Formula	Space group	System	Method	Result
MnF4	P-421m	element: Li	r2SCAN+U	average Li insertion potential 5.72 V; interstitial lithium storage capacity 100 mAh/g
MgFeF6	C2	element: Li	r2SCAN+U	average Li insertion potential 6.67 V; interstitial lithium storage capacity 133 mAh/g
NiCo3ScO8	C2/m	element: Li	r2SCAN+U	average Li insertion potential 4.13 V; interstitial lithium storage capacity 65 mAh/g
Li4PrZnSb3	R3m	element: Li	r2SCAN+rVV10	average Li insertion potential 0.32 V
beta-V2O5	P21/m	element: Li	r2SCAN+rVV10	average Li insertion potential 3.28 V; interstitial lithium storage capacity 142 mAh/g
CdFeF6	P-1	element: Li	r2SCAN+U	average Li insertion potential 6.28 V; interstitial lithium storage capacity 93 mAh/g
Y4Ga3	P4/mmm	element: Li	r2SCAN meta-GGA	average Li insertion potential 0.33 V
CuSnF6	P-1	element: Li	r2SCAN meta-GGA	average Li insertion potential 2.90 V; interstitial lithium storage capacity 88 mAh/g